Formula & Symmetry & Case & Method & Remark & Calculated band-gap energy at an unrelaxed cleavage opening of 1.05 Å [eV] & Calculated band-gap energy at an unrelaxed cleavage opening of 1.4 Å [eV] & Calculated band-gap energy at an unrelaxed cleavage opening of 1.9 Å [eV] & Calculated band-gap energy at an unrelaxed cleavage opening of 2.6 Å [eV] & Calculated band-gap energy at an unrelaxed cleavage opening of 3.6 Å [eV] \\
\hline
silicon & Fd-3m & mode I cleavage on (110), interlayer spacing 1.92 Å at the cleavage plane & r²SCAN & on a k-mesh that may miss the band edges & 0.18 & 0.00 & 0.00 & 0.00 & 0.00 \\